{"formula": "beta-Ga2O3", "case": "lithium–silicon defect pair (Li_Ga–Si_Ga), charge 0, spin 1/2, on the Ga site with 4 O at a mean 1.84 Å and the Ga site with 4 O at a mean 1.84 Å, about C1 symmetry, nucleus: Ga with 6 O at 1.93 to 2.08 Å, 2.01 Å from the atom with the most spin", "xc": "hybrid DFT (HSE06)", "remark": "the isotropic part lacks core polarization", "principal ⁶⁹Ga hyperfine value (smallest in size) [MHz]": -57.4, "principal ⁶⁹Ga hyperfine value (middle in size) [MHz]": -58.2, "principal ⁶⁹Ga hyperfine value (largest in size) [MHz]": -59.4}
{"formula": "Ge(110), with one H on each top Ge atom", "case": "etch step (*Ge)(*GeH)Ge(OH)2 + H2O(g) + H2O(g) → (*Ge)Ge(OH)3 + *GeH2 + H2O(g) (H2O breaking the Ge-Ge chain bond, with a second H2O as the proton's relay; once the site has reacted with 1 H2O), 1.36 nm² cell", "xc": "rev-vdW-DF2//r2SCAN+rVV10", "remark": "r2SCAN+rVV10 missed its lab check on barriers; a higher saddle may lie on the way; the saddle covers only a later part of the step; the saddle covers only part of the step", "reverse barrier (from the adsorbed products) [eV]": 0.52}
{"formula": "thermal ALD of tungsten films on W(110) from WO2Cl2, with Al(CH3)3 as the second reactant", "case": "doses: 10 Pa for 2 s then 100 Pa for 10 s, with 5 s purges", "xc": "a mean-field microkinetic model on RPBE//rev-vdW-DF2 (worse than guessing on published processes)", "remark": "this model missed its lab check; saturation is unsure, as dense layers rebuild the surface; no growth of W, with solid C favoured; that may be false, as this functional puts deposition too far uphill", "net W growth per cycle (100 °C) [atoms/nm²]": 0.00, "net W growth per cycle (200 °C) [atoms/nm²]": 0.00, "net W growth per cycle (300 °C) [atoms/nm²]": 0.026, "net W growth per cycle (400 °C) [atoms/nm²]": 0.073}
{"formula": "the gas-phase protolysis SiH2INH2 + NH3 → SiH2(NH2)2 + HI", "xc": "ωB97X-D3(BJ)", "reaction entropy at 298 K and 1 bar [J/(mol K)]": -4.2, "zero-point contribution to the reaction enthalpy [kJ/mol]": -10.3}
{"formula": "reaction Al(CH3CH(CH2)CH3)F2* → Al(CH3CH(CH2)CH3)F* + F* on Al-terminated D023-ZrAl3(110)", "xc": "harmonic transition-state theory on RPBE//rev-vdW-DF2", "log10 of the forward rate constant in s⁻¹ (200 °C)": 8.5, "log10 of the forward rate constant in s⁻¹ (300 °C)": 9.4, "log10 of the forward rate constant in s⁻¹ (400 °C)": 9.9, "log10 of the backward rate constant in s⁻¹ (300 °C, per site at unit coverages)": 11.2, "log10 of the reaction probability per collision from the gas (300 °C)": 0.0}
{"formula": "borophosphosilicate glass with three B and two P to 14 Si (modelled as Si28B6P4O75)", "case": "reaction P-O + HCl → P-Cl + H-O of one molecule with one P-O bond, mean over 3 typical bonds", "xc": "r2SCAN+rVV10", "remark": "this method missed its lab check on reaction energies; the glass is a bond-switching model", "reaction energy (from the free gas and the empty glass, negative if favourable) [eV]": 0.54}
{"formula": "baddeleyite (ZrO2)", "case": "aluminum–gallium defect pair (Al_Zr–Ga_Zr), in its lowest form at each charge", "xc": "hybrid DFT (HSE06)", "remark": "not checked against measurements", "change in formation energy at a hydrostatic volume change of -1.5% (charge 0) [meV]": -81, "change in formation energy at a hydrostatic volume change of +1.5% (charge 0) [meV]": 78, "change in formation energy at -2% biaxial strain in the (001) plane (charge 0) [meV]": -562, "change in formation energy at +2% biaxial strain in the (001) plane (charge 0) [meV]": 310, "change in formation energy at -1% strain under uniaxial stress along [100] (charge 0) [meV]": -74, "change in formation energy at +1% strain under uniaxial stress along [100] (charge 0) [meV]": 67}
{"formula": "TiB2", "sg": "P6/mmm, #191", "case": "Cl bound to the B vacancy, Cl next to 3 B and 6 Ti", "xc": "DFT (r2SCAN)", "remark": "not checked against measurements", "binding energy of interstitial Cl to the vacancy (positive if they attract, without zero-point energy) [eV]": 6.43, "binding energy of interstitial Cl to the vacancy (positive if they attract, with zero-point energy) [eV]": 6.47}
{"formula": "V_N near the interface of coherently strained Al0.5Ga0.5N on GaN(0001)", "case": "6.1 Å into the Al0.5Ga0.5N from interface 1, the Ga face, (0001), of GaN against Al0.5Ga0.5N, at a site bonded to 2 Al + 2 Ga", "xc": "hybrid DFT (HSE06)", "remark": "one site in one model; one charge is only metastable; this method missed its lab check", "vertical level above valence band of GaN (charge +1 to 0) [eV]": 3.91, "relaxation energy after the vertical transition (charge +1 to 0) [eV]": 0.62, "vertical level above valence band of GaN (charge 0 to +1) [eV]": 2.51, "relaxation energy after the vertical transition (charge 0 to +1) [eV]": 0.78, "mass-weighted displacement ΔQ between the charge states (+1/0) [amu^½ Å]": 2.6}
{"formula": "3C-SiC", "sg": "F-43m, #216", "case": "V_Si-mediated Sb_Si diffusion, path: the lowest for long-range travel, charge 0", "xc": "DFT (r2SCAN)", "remark": "not checked against measurements", "migration barrier [eV]": 4.57, "migration volume (positive if pressure raises the barrier) [Å³]": 11.4, "slope of the migration barrier with tensile biaxial strain in the (001) plane (minimum over orientations) [meV/%]": -325, "slope of the migration barrier with tensile biaxial strain in the (001) plane (maximum over orientations) [meV/%]": -34, "slope of the migration barrier with tensile strain under uniaxial stress along [110] (minimum over orientations) [meV/%]": -176, "slope of the migration barrier with tensile strain under uniaxial stress along [110] (maximum over orientations) [meV/%]": 52}
{"formula": "hydroxylated m-HfO2(-111) with 2.3 terminal OH, 2.3 bridging OH and 2.3 H2O per nm²", "case": "reaction O-H* + AlCl3 → O-AlCl2* + HCl (first ligand exchange), 1.31 nm² cell", "xc": "r2SCAN+rVV10", "remark": "other bonds change too", "change in the cell's outward dipole (at the transition state, from the surface before the step) [e Å]": -0.74, "highest occupied level of the slab (after the step, with any gaseous product gone, relative to vacuum) [eV]": -7.15, "lowest unoccupied level of the slab (after the step, with any gaseous product gone, relative to vacuum) [eV]": -2.39, "change in the cell's outward dipole (after the step, with any gaseous product gone, from the surface before the step) [e Å]": -0.47}
{"formula": "non-crystalline In2O3", "case": "O atom (bonded to 3 In; 3.29 Å from the defect) at interstitial H (charge -1; as H on metal; nearest metals In at 1.9 Å, In at 2.0 Å, In at 2.8 Å, In at 3.3 Å and In at 3.6 Å)", "xc": "LAK on r2SCAN geometries", "remark": "such values missed their lab check; a learned potential made the glass; usually not the lowest form at this charge", "quadrupole coupling C_Q of ¹⁷O [MHz]": 5.02}
{"formula": "single Nb atom adsorbed on a suspended 2H-MoS2 monolayer", "xc": "r2SCAN+rVV10", "remark": "the same atoms are lower as another defect; not checked against measurements", "formation energy when neutral (from bcc Nb) [eV]": 4.09}
{"formula": "Ta2C", "sg": "P-3m1", "case": "dissolved Cr, rich limits set by the pure elements or spontaneous vacancies, ignoring other compounds", "xc": "optB86b-vdW on r2SCAN geometries", "remark": "the same calculation in r2SCAN missed its lab check", "equilibrium activation energy of diffusion by Ta vacancies, from its most stable site (Ta-rich) [eV]": 8.29, "equilibrium activation energy of diffusion by Ta vacancies, from its most stable site (C-rich) [eV]": 7.30}
{"formula": "amorphous In-Ga-Zn oxide (In:Ga:Zn = 1:3:2)", "case": "O atom (bonded to 1 In, 1 Ga and 1 Zn; to 1 In, 2 Ga and 1 Zn without the defect; 1.59 Å from the defect) at an O vacancy (charge +2; the missing O was bonded to 1 In, 2 Ga and 1 Zn; nearest metals In at 2.1 Å, Zn at 2.3 Å, Ga at 2.4 Å, Ga at 2.4 Å and In at 2.8 Å)", "xc": "LAK on r2SCAN geometries", "remark": "such values missed their lab check; a learned potential made the glass", "quadrupole coupling C_Q of ¹⁷O [MHz]": 4.18}
{"formula": "ordered Hf0.5Zr0.5O2", "sg": "Pc, #7", "case": "scandium–tantalum defect pair (Sc_Hf–Ta_Hf), polar orthorhombic phase, Hf and Zr in alternate (001) planes, charge +1, spin 1/2, about C1 symmetry, nucleus: Ta with 7 O at 1.92 to 2.24 Å, part of the defect, 4.35 Å from the atom with the most spin", "xc": "hybrid DFT (HSE06)", "net spin on the atom (in its Voronoi cell) [electrons]": 0.000}